We ran BEEF-vdW on BaLi2GeSSe3 [P1] and found that its hole eff. mass (directional harmonic avg.) is 0.862 m0.
When trigonal In$_{5}$AlSb$_{3}$As$_{3}$ [P3m1] is calculated with MACE-MPA-0 (machine-learned potential), the Voigt–Reuss–Hill shear modulus is 19.18 GPa, the Hill-averaged Young's modulus is 50.56 GPa, the elastic modulus C$_{11}$ is 77.71 GPa, the elastic modulus C$_{12}$ is 33.25 GPa, the elastic modulus C$_{13}$ is 28.12 GPa and the elastic modulus C$_{33}$ is 83.48 GPa.
When orthorhombic ordered Hf$_{0.25}$Ti$_{0.75}$Ge [Pmmm] is calculated with SCAN, the DOS within ~0.2 eV of E$_{F}$ is 0.446 states/eV per atom.
We ran SevenNet-0 (machine-learned potential) on YRu2GeSi [I4mm] (remark: without LO-TO splitting) and found that its top zone-centre optical mode is 336 cm⁻¹.